Simulation summary

Within band alignment in G0W0 (on r2SCAN's bands), a 8H-carborundum(11-20) slab (P6_3mc) is found to have an E_vac − E_VBM at the G0W0 level of 7.06 eV, a G₀W₀ band-edge margin for HER at pH 7 of -0.02 eV, a G0W0 driving force for oxygen evolution at pH 7 of 1.81 eV and a limiting driving force for water splitting at pH 7 on the most stable surface (G0W0) of -0.02 eV. In experiments on SiC (phase not stated), the ionisation energy is 6.46 eV (p-type; sum of electron affinity and band gap).

a MgHf2N3F(0001) slab (R-3m) was studied in band alignment in G0W0 (on r2SCAN's bands), where its E_vac − E_VBM at the G0W0 level equals 5.16 eV and its G0W0 electron affinity of the most stable surface equals 2.76 eV.

Within band alignment in G0W0 (on r2SCAN's bands), a radium telluride(110) slab (Pm-3m) (remark: about 0.4 eV less on a face of like energy) is found to have an E_vac − E_VBM at the G0W0 level of 4.89 eV and a G0W0 electron affinity of the most stable surface of 2.55 eV.

Within band alignment in G0W0 (on r2SCAN's bands), a Cs5HI4(121) slab (P4/m) (against: Si) (remark: about 0.6 eV less on a face of like energy; the crystal distorts in a learned potential) is found to have an E_vac − E_VBM at the G0W0 level of 5.48 eV, an electron affinity from one-shot GW of 0.17 eV, a G0W0 valence band offset E_v(Si) − E_v(material) for the most stable surface of -0.45 eV and a lowest carrier injection barrier from silicon in single-shot GW of -0.45 eV.